With HSE06, we obtain for interstitial Ag near the interface of amorphous HfO2 on amorphous InGaZn4O7 (3.7 Å into the amorphous InGaZn4O7 from interface 2, bonded to 4 O at charge +5, bonded to 3 O + 3 Zn at charge +1) (remark: one site in one model; the defect moves or rebonds away from this site; its depth differs with its charge; this method missed its lab check) an isotropic Ag-107 hyperfine coupling constant of the atom with the largest spin density, charge state +4 of 112.6 MHz.